Simulation summary

r2SCAN with HSE06 band edges predicts that a F_O center in SrZnSn(PO4)2 (space group P-1) (lattice site 2i, frac. coords [0.17, 0.49, 0.39]) has an emission width at 300 K (hole capture at charge 0) of 0.70 eV.
DFT-HSE06 gives Ag2Bi2Al2S3Cl8 (0001) (space group P-62c) (outermost layer Cl, subsurface Al, from the bulk band edges) an electron affinity of 4.58 eV.
r2SCAN with HSE06 band edges gives a S_N center in AlN (defect formation energy minimized over growth conditions) (remark: further charges may be stable) a formation energy with Fermi level at valence band top (charge +1) of -1.67 eV.
r2SCAN+rVV10 with HSE06 band edges gives a Br_S center in LaSbS2Br2 (space group P2_1/c) (Wyckoff position 4e at (0.16, 0.07, 0.81)) an emission width at 300 K (hole capture at charge 0) of 0.46 eV.
r2SCAN with HSE06 band edges gives a V_Al center in Al2CS (space group I-42d) (remark: further charges may be stable) a zero phonon line (electron capture at charge +2) of 1.52 eV, a relaxation energy (electron capture at charge +2) of 0.44 eV, a mean phonon energy (electron capture at charge +2) of 61 meV, a lower bound on the Huang Rhys factor (electron capture at charge +2) of 7.3, a classical barrier to nonradiative capture (electron capture at charge +2) of 0.65 eV and an emission peak if radiative (electron capture at charge +2) of 1.07 eV.
r2SCAN+U gives Y3MoO6 (space group R-3) a nearest neighbours (Mo–O) of 2.13 Å and a nearest neighbours (Y–O) of 2.22 Å.
DFT-r2SCAN gives ZnP2N4 (10-11) (space group R-3) (outermost layer ZnN3, subsurface PN) an outer atoms move out from slab middle (Zn) of -0.75 Å.
DFT-r2SCAN gives Zr3CN2 (10-11) (space group P-3m1) (outermost layer half a layer of N, subsurface Zr and C) a work function of 3.18 eV.
r2SCAN+rVV10 gives WO2Br2 (space group Cc) a layer electron affinity of 5.71 eV, a layer thickness between outermost nuclei of 4.87 Å, a layer strain when freed of 0.0 %, a layer spacing in the crystal of 7.59 Å and a shortest contact between layers of 3.80 Å.
DFT-r2SCAN predicts that aluminum dissolved at low concentration in CaGa4 (space group C2/m) (remark: it replaces Ga; with a chemical potential of -0.17 eV for the replaced atom) has a heat of solution from its element of -0.07 eV.
DFT-r2SCAN gives Sr2Ir (110) (space group Fm-3m) (outermost layer Sr2Ir, subsurface Sr2Ir) a tensile surface stress averaged over directions of 0.7 N/m.
DD-RSH-CAM gives a Na_Ta center in NaTa3O8 (space group Ibam) (Wyckoff position 8j (0.24, 0.26, 0)) a transition level above valence band (+1/-1) of 2.43 eV and a transition level below conduction band (+1/-1) of 2.80 eV.